* Cu2ZnSnS4 (I-4), +1.5% shear strain between [001] and [110]: PBEsol energy relative to the unstrained structure 0.595 meV/atom, stress in shear 0.655 GPa
* vanadium germanide (VGe3) (Pm-3n, cubic), under uniaxial strain of +1.5% in the [111] direction, other dimensions fixed: CHGNet 0.3.0 (machine-learned potential) energy relative to the unstrained structure -25.60 meV/atom, uniaxial normal stress (compression negative) -6.474 GPa
* tin tungsten oxide (SnWO5) (Pm, monoclinic), under biaxial strain of -0.5% in the (001) plane: PBEsol energy relative to the unstrained structure 0.790 meV/atom, ⟨σ_∥⟩ (tension positive) -1.448 GPa
* TiMoAl6 intermetallic (P4/mmm, tetragonal), under biaxial strain of -3.6% in the (001) plane: EAM (force field) energy relative to the unstrained structure 11.36 meV/atom, ⟨σ_∥⟩ (tension positive) -3.106 GPa
* ordered Ta0.2Nb0.8N (Cm, monoclinic), under uniaxial strain of -3% in the [001] direction, other dimensions fixed: r2SCAN (remark: doubtful) energy relative to the unstrained structure 24.06 meV/atom
* GaAlB3N5 (R3m, rhombohedral), under biaxial strain of -1.5% in the (11-20) plane: PET-OMat-S (machine-learned potential) energy relative to the unstrained structure 7.334 meV/atom, ⟨σ_∥⟩ (tension positive) -9.843 GPa
* Sb2Te3, sheet, +6% biaxial strain in its plane: PBEsol energy relative to the unstrained structure 47.49 meV/atom, average in-plane stress (tensile positive) 3.775 N/m
* ordered In0.25Ga0.75P (Cm, monoclinic), under biaxial strain of +2.4% in the (100) plane: PET-MAD-S 1.6 (machine-learned potential) energy relative to the unstrained structure 12.27 meV/atom, ⟨σ_∥⟩ (tension positive) 3.718 GPa
* Si2GeO6 (C222, orthorhombic), (001)-plane biaxial strain: +3%, cell clamped out of plane: SevenNet-0+D3(BJ) (machine-learned potential) energy relative to the unstrained structure 19.67 meV/atom, ⟨σ_∥⟩ (tension positive) 6.902 GPa
* rubidium ruthenium germanide (RbRu2Ge2) (Fddd, orthorhombic), under biaxial strain of +1% in the (100) plane: PBE energy relative to the unstrained structure 1.496 meV/atom, ⟨σ_∥⟩ (tension positive) 1.127 GPa
* ordered HgSe0.25Te0.75 (P-43m, cubic), -2.4% [111] uniaxial strain: Stillinger-Weber (force field) energy relative to the unstrained structure 2.838 meV/atom, uniaxial normal stress (compression negative) -1.138 GPa
* ordered W0.4Mo0.6 (C2/m, monoclinic), -1% [001] uniaxial strain: PET-OMAD-S (machine-learned potential) energy relative to the unstrained structure 1.205 meV/atom, uniaxial normal stress (compression negative) -2.604 GPa
* MnCo4Ni3 intermetallic (P-4m2, tetragonal), under biaxial strain of -3% in the (100) plane: PET-OMat-S (machine-learned potential) energy relative to the unstrained structure 16.39 meV/atom, ⟨σ_∥⟩ (tension positive) -8.688 GPa
* cubic SrF2, under biaxial strain of -0.8% in the (110) plane: PBEsol energy relative to the unstrained structure 1.046 meV/atom, ⟨σ_∥⟩ (tension positive) -1.034 GPa
* magnesium zinc oxide (Mg5ZnO6) (P2/m, monoclinic), +1.5% shear deformation between [001] and [100]: rigid-ion Morse (force field) energy relative to the unstrained structure 0.656 meV/atom, stress in shear 1.479 GPa
* MoSeTe (P-6m2, hexagonal), (0001)-plane biaxial strain: -3%, cell clamped out of plane: rev-vdW-DF2 (remark: doubtful) energy relative to the unstrained structure 26.41 meV/atom
* WMo2Si6 (C222), +3% biaxial strain in the (010) plane: PET-OMat-S (machine-learned potential) energy relative to the unstrained structure 31.83 meV/atom, ⟨σ_∥⟩ (tension positive) 12.00 GPa
* indium gallium aluminum arsenide (InGaAlAs3) (Imm2, orthorhombic), under biaxial strain of -1.5% in the (100) plane: PBE energy relative to the unstrained structure 4.881 meV/atom, ⟨σ_∥⟩ (tension positive) -1.957 GPa
* CuO (P42/mmc), +1.5% biaxial strain in the (001) plane: MACE-MPA-0 (machine-learned potential) energy relative to the unstrained structure 2.683 meV/atom, ⟨σ_∥⟩ (tension positive) 2.545 GPa
* lead tin telluride (PbSnTe2) (Pmma, orthorhombic), under biaxial strain of -0.5% in the (001) plane: PET-OMat-S (machine-learned potential) energy relative to the unstrained structure 0.289 meV/atom, ⟨σ_∥⟩ (tension positive) -0.261 GPa
* ordered GeS0.5Te0.5 (Cm, monoclinic), under biaxial strain of -1% in the (001) plane: PBE energy relative to the unstrained structure 0.901 meV/atom, ⟨σ_∥⟩ (tension positive) -0.584 GPa
* scandium indium oxide (ScInO3) (R3c, rhombohedral), under biaxial strain of +1.5% in the (10-10) plane: PET-OMAD-S+D3(BJ) (machine-learned potential) energy relative to the unstrained structure 3.977 meV/atom, ⟨σ_∥⟩ (tension positive) 3.516 GPa
* In2Ga2SSe3 (P3m1), -1% uniaxial strain along [11-20]: SevenNet-0+D3(BJ) (machine-learned potential) energy relative to the unstrained structure 0.468 meV/atom, uniaxial normal stress (compression negative) -0.574 GPa
* BiTeI, 2D form, in-plane ε_xx = ε_yy = +1.5%: r2SCAN energy relative to the unstrained structure 2.569 meV/atom, average in-plane stress (tensile positive) 0.547 N/m
* ordered PbS0.5Se0.25Te0.25 (Cmmm, orthorhombic), under uniaxial strain of +2% in the [010] direction, other dimensions fixed: PBE energy relative to the unstrained structure 4.058 meV/atom, uniaxial normal stress (compression negative) 2.049 GPa
* ordered Hf0.5Ti0.5S2 (P-3m1, trigonal), under biaxial strain of +1% in the (0001) plane: optB88-vdW energy relative to the unstrained structure 2.058 meV/atom, ⟨σ_∥⟩ (tension positive) 1.594 GPa
* NiAs-type IrSn, +1.5% [1-100] uniaxial strain: PET-OMat-S (machine-learned potential) energy relative to the unstrained structure 1.295 meV/atom, uniaxial normal stress (compression negative) 1.354 GPa
* Cd2SeTe (R3m), +3% biaxial strain in the (0001) plane, other dimensions held: Stillinger-Weber (force field) energy relative to the unstrained structure 18.51 meV/atom, ⟨σ_∥⟩ (tension positive) 3.080 GPa
* PbSi5N8 (R-3m), +1.5% biaxial strain in the (0001) plane: PBE (remark: doubtful) energy relative to the unstrained structure 7.321 meV/atom
* LuFeCrO4 (R3m), +3.6% uniaxial strain along [0001]: PBE (remark: doubtful) energy relative to the unstrained structure 8.095 meV/atom
* ordered In0.5Ga0.5N (P3m1, trigonal), under biaxial strain of +2% in the (10-10) plane: LDA energy relative to the unstrained structure 9.888 meV/atom, ⟨σ_∥⟩ (tension positive) 5.997 GPa
* ordered In0.2Ga0.8N (R3m, rhombohedral), under biaxial strain of -1.5% in the (0001) plane: GFN1-xTB (tight binding) energy relative to the unstrained structure 3.753 meV/atom, ⟨σ_∥⟩ (tension positive) -3.026 GPa